Calculated properties

We ran r2SCAN meta-GGA on GaSc4Y3N8 [Pmmm] (-2% uniaxial strain parallel to [100]) and found that its volume is 12.3 A^3/atom. We ran r2SCAN meta-GGA on Cs2MnO2 [Ibam] and found that its magnetization M is 0.00 μB per atom. When Lu2YLaO6 [Pm] is calculated with DFT (PBE), the volume is 14.2 A^3/atom. When SnMg2SiO6 [R3] (using the Mg2SnGeO6 cell parameters) is calculated with r2SCAN0, the calculated bandgap is 6.20 eV. We ran mBJ on gallium phosphide (GaP) [R-3m] and found that its hole effective mass m_h* harmonically averaged over directions is 0.305 m₀. In the lab, GaP (phase not stated) shows a hole mass of 0.6 m_e (4 K). When PrSmO3 [P2/m] is calculated with DFT (PBEsol), the magnetization M is 1.40 μB per atom. When gamma-molybdenum monocarbide (at 6 gigapascals) is calculated with DFT-LDA, the calculated bandgap is 0.00 eV. Experiment gives MoC (NaCl type, Fm-3m) at ambient pressure a band gap of 0 eV (a metal, no gap). We ran rSCAN on CdPb3S4 [Pmmm] and found that its hole effective mass m_h* harmonically averaged over directions is 0.121 m₀.